Compound & Symmetry & System & Method & Remark & Result \\
\hline
monoclinic ZrO$_{2}$ & P2$_{1}$/c & point defect S$_\text{O}$, charge state +3, total spin 1/2, O site with CN = 3 (avg. O–Zr 2.09 Å), point group ≈ C1 & PBEsol on HSE06 geometries & this charge is never the stable one & combined contribution of all oxygen atoms to the net spin magnetisation 0.47 electrons; combined contribution of all sulfur atoms to the net spin magnetisation 0.47 electrons; combined contribution of all zirconium atoms to the net spin magnetisation 0.06 electrons \\
rutile (TiO$_{2}$) & - & point defect Ru$_\text{Ti}$, charge -1, spin 1/2, about D2h symmetry & DD-PBE0 on HSE06 geometries & - & combined contribution of all oxygen atoms to the net spin magnetisation 0.18 electrons; combined contribution of all ruthenium atoms to the net spin magnetisation 0.80 electrons; combined contribution of all titanium atoms to the net spin magnetisation 0.02 electrons \\
antiferrodistortive SrTiO$_{3}$ & - & point defect Re$_\text{Ti}$, charge 0, spin 3/2, about C4h symmetry & DD-PBE0 on HSE06 geometries & some of the distortion may be the host's own & combined contribution of all oxygen atoms to the net spin magnetisation 0.66 electrons; combined contribution of all rhenium atoms to the net spin magnetisation 1.86 electrons; combined contribution of all strontium atoms to the net spin magnetisation 0.03 electrons; combined contribution of all titanium atoms to the net spin magnetisation 0.46 electrons \\